Computed values

Calculations on AgS (space group Cmcm) with r2SCAN meta-GGA yield a formation energy per atom of -0.1 eV/atom.

Calculations on LaAlO3 (space group C2/c, #15) with r2SCAN meta-GGA yield a formation energy per atom of -3.5 eV/atom. In experiments on La2Al2O6 (R-3c), the formation enthalpy is -3588 kJ/mol, or -3.7185 eV/atom (298 K).

Calculations on MoCoIr2 (space group Ama2) with r2SCAN meta-GGA yield a formation energy per atom of -0.2 eV/atom.

With r2SCAN meta-GGA, we obtain for Na3Ca2NbS6 (space group C2/m) a formation energy per atom of -1.7 eV/atom.

With r2SCAN meta-GGA, we obtain for HfTi3P2 (space group I4mm, #107) a formation energy per atom of -1.2 eV/atom.

With r2SCAN meta-GGA, we obtain for BaEuCu2Se2F2 (space group P4mm) a formation energy per atom of -2.2 eV/atom.

Calculations on Cs2LaPuS4 (space group P2/m, #10) with r²SCAN+rVV10 yield a formation energy per atom of -2.1 eV/atom.

With r2SCAN meta-GGA, we obtain for Mg2Pd5Ag (space group I4/mmm, #139) a formation energy per atom of -0.4 eV/atom.

With r²SCAN+rVV10, we obtain for BiSn2S4 (space group R-3m, #166) a formation energy per atom of -0.4 eV/atom.

Calculations on LaZnSn (space group P-6m2, #187) with r2SCAN meta-GGA yield a formation energy per atom of -0.7 eV/atom.

Calculations on BaSr2Ag2 (space group P4/mbm, #127) with r2SCAN meta-GGA yield a formation energy per atom of -0.2 eV/atom.

With r²SCAN+rVV10, we obtain for C9H11Br2NO5 (space group P-1, #2) a formation energy per atom of -0.3 eV/atom.

Calculations on BaAuScSe2S (space group Cmcm) with r2SCAN meta-GGA yield a formation energy per atom of -1.6 eV/atom.

Calculations on Sc2AlMoO6 (space group R3, #146) with r²SCAN+U yield a formation energy per atom of -3.2 eV/atom.

With r²SCAN+rVV10, we obtain for Rb3La2BiTe6 (space group C2/m) a formation energy per atom of -1.4 eV/atom.

Calculations on Mg6AuIn2 (space group P-62m, #189) with r2SCAN meta-GGA yield a formation energy per atom of -0.3 eV/atom.

With r2SCAN meta-GGA, we obtain for Sc3Te2 (space group Pnma, #62) a formation energy per atom of -1.1 eV/atom.

With r2SCAN meta-GGA, we obtain for Ru3Ga2Al (space group Cmmm, #65) a formation energy per atom of -0.5 eV/atom.

Calculations on MgRuSb (space group P4/nmm, #129) with r2SCAN meta-GGA yield a formation energy per atom of -0.4 eV/atom.

Calculations on Ge (space group I4/mmm, #139) with r2SCAN meta-GGA yield a formation energy per atom of 0.1 eV/atom.

With r2SCAN meta-GGA, we obtain for Ba2Sr3Ca3 (space group R32, #155) a formation energy per atom of 0.0 eV/atom.

With r2SCAN meta-GGA, we obtain for Tb3NS3 (space group Pnma, #62) a formation energy per atom of -2.3 eV/atom.

Calculations on TiV6Fe2 (space group C2/m, #12) with r2SCAN meta-GGA yield a formation energy per atom of -0.1 eV/atom.

With r2SCAN meta-GGA, we obtain for Zr3WMn8 (space group P1) a formation energy per atom of 0.0 eV/atom.

Calculations on Ca2LaMn3O9 (space group Pnma) with r²SCAN+U yield a formation energy per atom of -2.7 eV/atom.

With r2SCAN meta-GGA, we obtain for Pd5PbP (space group P4/mmm, #123) a formation energy per atom of -0.4 eV/atom.

With r²SCAN+rVV10, we obtain for Ba6TeSe5 (space group C2/m) a formation energy per atom of -2.3 eV/atom.

Calculations on Ni8Rh (space group I4/mmm, #139) with r2SCAN meta-GGA yield a formation energy per atom of 0.0 eV/atom.

With r²SCAN+U, we obtain for FeSeO4 (space group Pmn21) a formation energy per atom of -1.1 eV/atom.

Calculations on monoclinic GeO2 with r2SCAN meta-GGA yield a formation energy per atom of -1.8 eV/atom. When GeO2 (phase not stated) is measured, the formation enthalpy is -128.6 kcal/mol, or -1.859 eV/atom (298 K).

Calculations on Y3SnC (space group Pm-3m, #221) with r2SCAN meta-GGA yield a formation energy per atom of -0.8 eV/atom.

With r²SCAN+rVV10, we obtain for FrPrSe4 (space group P4/nbm) a formation energy per atom of -1.4 eV/atom.